First-principles data

Compound  Symmetry  Method  Formation enthalpy [eV per atom]
triclinic Na7Ba4CaMg4SiO4(PO4)7  P1  DFT-r2SCAN  -2.86